Simulation summary

Mg2SiO4 (Fd-3m)
functional: rigid-ion Morse (force field)
incompressibility: 182 GPa
experiment: bulk modulus 184 GPa (γ (γ-spinel), adiabatic)

InGaSb2 (Cm), Zn substituting for Ga (6-fold site), 1 in 8
functional: r2SCAN
DOS near E_F (about ±0.4 eV): 0.359 states/eV per atom